First-principles data

At the rev-vdW-DF2 level, CCCHCHCHCHCHO adsorbed on Cu(111) (remark: this method missed its lab check) shows a formation energy E_f with respect to gaseous CH₄, H₂O and H₂ of 9.92 eV.

At the optB88-vdW//rev-vdW-DF2 level, CHCHCH adsorbed on Rh(211) (remark: the same calculation in rev-vdW-DF2 missed its lab check) shows a formation energy relative to CH₄(g) and H₂(g) of 2.44 eV.

According to r2SCAN+rVV10//rev-vdW-DF2, MoO₂N* on the Mo/N-terminated β-Mo₂N(001) surface (remark: the same calculation in rev-vdW-DF2 missed its lab check) has a ΔE_form (ref. Mo(s), NH₃(g), H₂O(g), H₂(g)) of -2.04 eV.

According to rev-vdW-DF2, AlCpI adsorbed on Al-terminated θ-CuAl2(001) (remark: this method missed its lab check) has a ΔE_form (ref. Al(s), CH₄(g), HI(g), H₂(g)) of 3.60 eV.

At the HISS level, a substitutional fluorine impurity (F_O) in amorphous In₂O₃ (O site with original O–In bond lengths of 2.12, 2.15, 2.17 and 2.47 Å, E_F at the CBM, referenced to ½F₂ and ½O₂) (remark: a learned potential made the glass; not checked against measurements; one site in one model) shows a formation energy in charge state +1 of -1.29 eV.

At the r²SCAN level, the O-site F dopant in amorphous InGaZnO (In/Ga/Zn = 2/3/1) (O site originally coordinated by two Ga (1.84, 1.87 Å) and one In (2.07 Å), Fermi level at the CBM, referenced to ½F₂ and ½O₂) (remark: a learned potential made the glass; not checked against measurements; one site in one model; in a larger cell the conduction band may take its electrons; includes a lasting rearrangement of the glass) shows a formation energy in charge state -1 of 0.89 eV.

At the HSE06 level, a-HfO₂/a-InGa₃Zn₂O₈ interface with a nearby oxygen vacancy (6.3 Å from interface 2 in a-InGa₃Zn₂O₈, coordinated by 3 Ga and 1 Zn, E_F at the a-InGa₃Zn₂O₈ VBM, chemical potential referenced to O₂ molecules) (remark: one site in one model; a nearby site is lower; a lower state of another sort isn't counted; a lower structure may be missing; not checked against measurements) shows a defect formation energy in charge state +2 of -0.84 eV.

At the RPBE//rev-vdW-DF2 level, NH₂NH adsorbed on the (111) face of iridium with an existing adlayer of 1.9 acac/nm² (1.61 nm² cell, acac: acetylacetonate) (remark: the same calculation in rev-vdW-DF2 missed its lab check on clean surfaces) shows a formation energy relative to NH₃(g) and H₂(g) of 1.87 eV.